Task: estimate the r²SCAN result for La2PtAl3 (R-3m).
Answer: density of states within about 0.2 eV of the Fermi energy 0.512 states/eV per atom, ħω_p (directional average) 4.153 eV, bare in-plane plasma frequency ωp,ab 3.967 eV, c-axis Drude plasma frequency 4.502 eV, ρ0λ averaged over transport directions 16.89 10⁻¹⁶ Ω m² and ab-plane ρ × λ 18.54 10⁻¹⁶ Ω m²

Task: estimate the LDA result for AlCoRhNi (Pmmm, no. 47).
Answer: density of states within about 0.2 eV of the Fermi energy 1.414 states/eV per atom, Fermi-surface average of vF 2.244 10⁵ m/s, spin polarisation near the Fermi level -22.04 % and maximum site-projected spin moment 1.032 μ_B

Task: estimate the BEEF-vdW result for InGa3N3As (P3m1).
Answer: density of states within about 0.2 eV of the Fermi energy 0.118 states/eV per atom

Task: estimate the LDA result for B4N2PAs (P3m1) (at 6 GPa).
Answer: density of states within about 0.2 eV of the Fermi energy 0.065 states/eV per atom

Task: estimate the HSE06 result for WTaMoRu (P4mm).
Answer: density of states within about 0.2 eV of the Fermi energy 0.414 states/eV per atom and Fermi-surface average of vF 4.598 10⁵ m/s

Task: estimate the PBEsol result for Ga3Al2N4Sb (R3m, no. 160) (remark: doubtful).
Answer: density of states within about 0.2 eV of the Fermi energy 0.146 states/eV per atom

Task: estimate the r²SCAN result for PtTiGeSi (Pmn2_1, no. 31).
Answer: density of states within about 0.2 eV of the Fermi energy 0.364 states/eV per atom

Task: estimate the HSE12 result for ScPdAg (Cmcm, no. 63) (on the lattice of ScPdZn).
Answer: density of states within about 0.2 eV of the Fermi energy 0.417 states/eV per atom